Simulation summary

PBEsol predicts that silver aluminum sulfide (AgAlS2) (space group R3m) has an energy of formation of -0.7 eV/atom.
r2SCAN predicts that TaMnIr6 (space group P4/mmm) has an energy of formation of -0.5 eV/atom.